First-principles data

When the (100) face of O'3-NiNaO₂ (7.5 Å film) is calculated with SevenNet-l3i5 (machine-learned potential), the surface energy per unit area is 1.08 J/m2. When the (11-20) face of NbCuO₃ (space group R-3c, #167) (5.1 Å film) is calculated with PBEsol, the surface energy per unit area is 0.75 J/m2. We ran PET-MAD-S 1.6 (machine-learned potential) on the (010) face of Ga₂AsN (space group Cm, #8) (16.0 Å film) and found that its surface energy per unit area is 0.60 J/m2. We ran PW91 on the (001) face of Co₂SbAsS₂ (space group P2₁, #4) (5.7 Å film) (remark: doubtful: it includes the strain energy of another functional's geometry) and found that its surface energy per unit area is 0.73 J/m2.